{"compound": "Sb2Se3", "system": "sheet, two layers, parallel, Se over a deeper Se", "method": "revPBE+D3(BJ)", "E_vac − E_CBM [eV]": 4.76}